First-principles data

compound; symmetry; case; functional; density of states within about 0.2 eV of the Fermi energy [states/eV per atom]
hexagonal YAgSn(10-10) surface; P63mc; 16.2 Å film; r2SCAN; 0.349
tetragonal MgIr2O6(0 0 1) surface; P42/mnm; 18.5 Å film; vdW-DF3-opt1; 0.571
Sc2ZrCoCu2Al3; Amm2; (010) surface, 5.7 Å film; HSE06; 0.603
orthorhombic SrMg2Rh(0 0 1) surface; Cmcm; 8.0 Å film; PBEsol; 0.562